Calculated properties

crystal  case  theory  remark  result
bcc Ta(110) / Si-terminated fluorite CoSi2(111) junction  from bottom to top, interface supercell of 8:5 surface cells, strain no more than 0.8%, close-packed rows 25° off those of the crystal before  PBEsol with spin–orbit coupling + Landauer transport  the same calculation in r2SCAN missed its lab check on sharp joins of pure metals; an idealized interface  specific resistance 1.36 fΩ m²; mean electron reflection probability (incident from the lower Ta) 74.3 %; mean electron reflection probability (incident from the upper CoSi2) 46.6 %; Landauer conductance per area 0.4457 ×10¹⁵ S/m²
asymmetric 71° grain boundary (0 0 1)/(-2 0 1) in δ-Ni2Si  -  r²SCAN + Landauer transport  this method missed its lab check on pure metals' clean boundaries  specific resistance 1.66 fΩ m²; mean electron reflection probability (incident from the (0 0 1) grain) 48.2 %; mean electron reflection probability (incident from the (-2 0 1) grain) 54.0 %; Landauer conductance per area 0.3085 ×10¹⁵ S/m²
bcc Mo(110)/fcc Rh(111) interface  from bottom to top, interface supercell of 5:6 surface cells, strain no more than 2.2%, close-packed rows 19° off those of the crystal before  r²SCAN + Landauer transport  this method missed its lab check; an idealized interface; it has moments that may be an artifact  specific resistance 1.10 fΩ m²; mean electron reflection probability (incident from the lower Mo) 49.2 %; mean electron reflection probability (incident from the upper Rh) 75.0 %; Landauer conductance per area 0.5653 ×10¹⁵ S/m²
bcc tungsten (221̄)/(001) grain boundary (Σ3, asymmetric tilt about [11̄0])  -  PBEsol + Landauer transport  the same calculation in r2SCAN missed its lab check  specific resistance 1.49 fΩ m²; mean electron reflection probability (incident from the (22-1) grain) 57.4 %; mean electron reflection probability (incident from the (001) grain) 59.3 %; Landauer conductance per area 0.3917 ×10¹⁵ S/m²
(112̄1) twinning boundary in the WC-type phase of MoP  -  LAK + Landauer transport  the same calculation in r2SCAN missed its lab check on pure metals' clean boundaries  specific resistance 1.13 fΩ m²; mean electron reflection probability 41.7 %; Landauer conductance per area 0.3676 ×10¹⁵ S/m²
the bcc Mo(110) / fcc Al(111) junction  listed from the bottom up, strained by up to 1.7%, each crystal's close-packed rows turned from the last one's by 12°  PBEsol + Landauer transport  the same calculation in r2SCAN missed its lab check; an idealized interface  specific resistance 1.11 fΩ m²; mean electron reflection probability (incident from the lower Mo) 55.4 %; mean electron reflection probability (incident from the upper Al) 63.5 %; Landauer conductance per area 0.5349 ×10¹⁵ S/m²
Si-terminated fluorite CoSi2(111) / one sheet of h-BN / Si-terminated fluorite CoSi2(111) junction  listed from the bottom up, matched at 4:9:4 surface cells, close-packed rows parallel, the two leads twinned, taking the sheet's zigzag rows  r²SCAN + Landauer transport  this method missed its lab check on sharp joins of pure metals; an idealized interface  specific resistance 36.8 fΩ m²; mean electron reflection probability 96.8 %; Landauer conductance per area 0.02629 ×10¹⁵ S/m²
MnP-type PtSi(010) / 4 atomic planes of hcp Ru(0001) / MnP-type PtSi(010) junction  films in order from the bottom, supercell of 3/16/3 surface cells, strained ≤ 3.1% to match, close-packed rows of each film at 8° then 8° to those of the film below  PBEsol + Landauer transport  the same calculation in r2SCAN missed its lab check on sharp joins of pure metals; an idealized interface; a lower structure may exist  specific resistance 3.58 fΩ m²; mean electron reflection probability 60.5 %; Landauer conductance per area 0.1687 ×10¹⁵ S/m²